r2SCAN+U predicts that triclinic magnesium iron fluoride MgFe₂F₇ [P1̄, #2] has an enthalpy of formation of -2.94 eV per atom. r²SCAN predicts that Co8Pt [I4/mmm] has a magnetic moment per atom of 1.72 μB/atom. r²SCAN gives RbLuS2 [R-3m] a calculated density of 5.16 g/cm^3, a formation energy ΔEcp relative to the most competing phases of -197 meV/atom and a cohesive energy of 4.85 eV per atom. r²SCAN predicts that cubic Li-Rh-Ag compound Li₂RhAg [Fm3̄m, #225] has a calculated density of 7.02 g/cm^3, a cohesive energy of 2.92 eV per atom and a DOS at the Fermi level of 0.43 per eV per atom. r2SCAN+rVV10 predicts that orthorhombic barium europium oxide Ba₂EuO₃ [Cmcm, #63] has an enthalpy of formation of -2.87 eV per atom. PBEsol+DMFT at 600 K with a fixed double counting, paramagnetic gives Ti3O4 [Fd-3m] (double counting: fixed, kelvin: 600) a DMFT bandgap Eg in the PM phase of 0.0 eV, a DMFT mass enhancement of 1.7, a Sommerfeld coefficient γ per formula unit from DMFT of 19.9 mJ/(mol K²), a max. long-lived local moment mz (DMFT, PM phase) of 0.4 μB and a maximum instantaneous local moment along a single axis (DMFT) of 1.51 μB. GGA-PBE predicts that NiSn2 [Pa-3] has a magnetic moment per atom of 0.00 μB/atom. r2SCAN+rVV10 predicts that tetragonal La₃O₄I [P4/mmm, #123] has an enthalpy of formation of -3.49 eV per atom.